Calculated properties

tetradymite-type Sb2SeTe2 [R-3m], 2D sheet, 3 monolayers; PBE+D3(BJ) (remark: doubtful: the gap is so narrow that the bands may be inverted); CBM effective mass 0.09 m0